First-principles data

CoFeV2 in P4/mmm
functional: SCAN
density of states within about 0.2 eV of the Fermi level: 0.951 states/eV per atom
mean Fermi velocity: 2.429 10⁵ m/s
spin polarisation near the Fermi level: 58.70 %
largest spin moment on one atom: 1.537 μB

AsGa6P2Sb3 in P3m1, +2% biaxial strain parallel to (0001)
functional: rSCAN
volume: 25.7 Å³ per atom

FeGeNa2S4 in C2, spin-parallel state
functional: DFT (LDA)
largest spin moment on one atom: 3.193 μB

CaO6RuSr2 in I4/m, -0.8% biaxial strain parallel to (001)
functional: HSE12s
remark: doubtful
calculated band gap: 0.92 eV

Mg5Y in P6/mmm
functional: BEEF-vdW
density of states within about 0.2 eV of the Fermi level: 0.564 states/eV per atom
energy relative to the Cmmm structure: 61.44 meV/atom

F8Ni2Sr in I422
functional: PBE+U
largest spin moment on one atom: 1.130 μB

Ca2LiO6Ru in I4/m, +1.6% strain along [110], no Poisson relaxation
functional: DFT-r2SCAN
net moment: 0.10 μB per atom

ordered Sr2Si0.5Ge0.5O4 in Cmmm
functional: DFT-HSE06
calculated smallest direct gap: 5.148 eV

FeIr2Zn in P4/mmm, +3% biaxial strain parallel to (001)
functional: DFT-PBEsol
mean in-plane stress, positive in tension: 5.430 GPa

Pb6SSe4Te in P3m1, +1.2% biaxial strain parallel to (0001)
functional: N12
energy relative to the unstrained cell: 1.645 meV/atom
mean in-plane stress, positive in tension: 0.815 GPa

GeMn3 in P63/mmc, under uniaxial strain of +1.6% in the [1-100] direction
functional: SevenNet-0 (machine-learned potential)
energy relative to the unstrained cell: 1.050 meV/atom
uniaxial stress, positive in tension: 1.796 GPa

AgAsSeS in R3m
functional: DFT-HSE06
calculated band gap: 0.64 eV

BaCoSn3 in I4mm, shear strain of +2.4% between the [110] and [001] directions
functional: DFT-r2SCAN
mean distance to the nearest neighbour: 2.716 Å
shortest distance from Ba to its first shell of neighbours: 3.461 Å
longest distance from Ba to its first shell of neighbours: 3.895 Å

CuSbTe in Pmn21
functional: DFT-HSE06
density of states within about 0.2 eV of the Fermi level: 0.277 states/eV per atom

O6Pb2RuTa in P4/mmm, +1% biaxial strain parallel to (110)
functional: DFT-r2SCAN
net moment: 0.10 μB per atom

V3CoNi2Si3 in P3m1
functional: DFT-r2SCAN
density of states within about 0.2 eV of the Fermi level: 0.764 states/eV per atom

Co3Cu5Pt4 in P3m1, under uniaxial strain of -1.5% in the [11-20] direction
functional: DFT-HSE06
net moment: 0.56 μB per atom

BaZnO2 in P3121, -2.4% biaxial strain in the (10-10) plane, other dimensions held
functional: DFT-PBEsol
energy relative to the unstrained cell: 13.41 meV/atom
mean in-plane stress, positive in tension: -5.446 GPa

RuNiCu in Imm2, at 10 GPa
functional: WC
density of states within about 0.2 eV of the Fermi level: 1.437 states/eV per atom
mean Fermi velocity: 2.128 10⁵ m/s

FeNbO6Ta in Cm, spin-parallel state
functional: DFT-r2SCAN
net moment: 0.44 μB per atom

C6Mo2Si3V in P3m1
functional: PET-OMat-S (machine-learned potential)
elastic constant C44: 46.45 GPa
Poisson's ratio (Hill average): 0.339
longitudinal speed of sound in a polycrystal: 7.831 km/s
transverse speed of sound in a polycrystal: 3.864 km/s
elastic Debye temperature: 573.2 K

Ba2NiAg3Si2 in P3m1
functional: SG4
density of states within about 0.2 eV of the Fermi level: 0.441 states/eV per atom

Mg7S2Se2Te3 in R3m, -1.5% biaxial strain in the (11-20) plane
functional: PET-OMAD-S (machine-learned potential)
energy relative to the unstrained cell: 2.531 meV/atom
mean in-plane stress, positive in tension: -0.963 GPa

HfPt2Se6 in C2/m
functional: PBE0
calculated band gap: 1.66 eV